rutile tin dioxide [P42/mnm], vacancy-Ta pair (V_{Sn}–Ta_{Sn}), charge -2, spin 1/2, about C1 symmetry, nucleus: Ta with 6 O at 1.82 to 2.15 Å, part of the defect, 5.03 Å from the atom with the most spin
functional: PBEsol on HSE06 geometries
remark: transition-metal guests' couplings missed their lab check; the isotropic part lacks core polarization
axial component b of the ¹⁸¹Ta hyperfine tensor (A∥ = A_iso + 2b): 0.07 MHz